Crystal & Case & Theory & Absolute value of the imaginary frequency [cm^-1] & Mo–H bond length (additional bond between the reactants) [angstrom] & Mayer bond order for the additional inter-reactant Mo-H bond & Hirshfeld charge of the first reactant fragment [e] \\
\hline
the transition state of the gas-phase reaction Mo((CH3)3CN)2(N(CH3)2)2 + SiH3OH → Mo((CH3)3CNH)((CH3)3CN)(N(CH3)2)2(OSiH3) & singlet path; second reactant: a molecular model of a lone silanol, in its smallest model; surface modeled: silica & ωB97X-D3(BJ) & 1176 & 2.23 & 0.13 & 0.28 \\